Simulation summary

monoclinic NbSI2 (space group C2) was studied in r²SCAN+D3(BJ), where its formation energy equals -0.91 eV per atom. Within DFT (PBEsol), tetragonal K2BaIrO4 (space group I-4m2) is found to have a formation energy of -1.60 eV per atom. Within PBEsol+D3(BJ), monoclinic Cs4MgCdSn2 (space group Cm) (remark: doubtful: it includes the strain energy of another functional's geometry) is found to have a formation energy of -0.27 eV per atom. orthorhombic NbWMoCo5 (space group Amm2) was studied in r2SCAN meta-GGA (remark: doubtful), where its formation energy equals 0.14 eV per atom. Within DFT (PBEsol), Co2PtMn (space group Pmmm) (remark: not the ground state) is found to have a formation energy of 0.02 eV per atom. monoclinic BaSrPt2Al3 (space group Cm) was studied in DFT (PBEsol), where its formation energy equals -0.77 eV per atom. Within PET-OMat-S (machine-learned potential), K2TeCl4I2 (space group I4/m) is found to have a formation energy of -1.26 eV per atom. Within HSE06 hybrid DFT, tetragonal GeIn2Te4 (space group I-4) is found to have a formation energy of -0.25 eV per atom. Within DFT-LDA, rhombohedral Cu5NiSn2 (space group R3m) (remark: doubtful: it includes the strain energy of another functional's geometry) is found to have a formation energy of 0.00 eV per atom. orthorhombic Cu3InO6 (space group Cmmm) was studied in HSE06 hybrid DFT (remark: doubtful: it includes the strain energy of another functional's geometry), where its formation energy equals -0.63 eV per atom. Within r2SCAN meta-GGA, Zr6GeSb2 (space group P-62m) (P-62m order with 42% unlike pairs) is found to have a formation energy of -0.72 eV per atom. TiCu6Al (space group Pmm2) was studied in DFT-LDA (remark: doubtful: it includes the strain energy of another functional's geometry), where its formation energy equals -0.13 eV per atom. Within r2SCAN meta-GGA, tetragonal Cu2NiAl3 (space group P4/mmm) is found to have a formation energy of -0.38 eV per atom. ζ-Mn2N (space group Pbcn) was studied in optB88-vdW (remark: doubtful: it includes the strain energy of another functional's geometry), where its formation energy equals -0.39 eV per atom. Within PET-OMat-S (machine-learned potential), monoclinic Au3Cu (space group P21/m) is found to have a formation energy of -0.03 eV per atom. In experiments on Au3Cu (phase not stated), the formation enthalpy is -16.1 kJ/mol (298 K). Within r2SCAN meta-GGA, Ta2Cr3Fe (space group R-3m) (remark: doubtful) is found to have a formation energy of 0.05 eV per atom.